Simulation summary

PBEsol ΔSCF on r2SCAN+rVV10 geometries predicts that a surface Al atom (bonded to 3 O, and to O of the adsorbate; 0.3 Å above the adsorbate-free surface's top heavy atom; one of 3 alike) beside intact adsorbed Ti(OMe)4 on bare α-Al2O3(0001) (coverage 0.73 per nm²) (remark: its lab check passed, but had no case like this) has an aluminum 2p3/2 core-electron binding energy shift (ΔCEBE) from the same level in the substrate of -0.04 eV.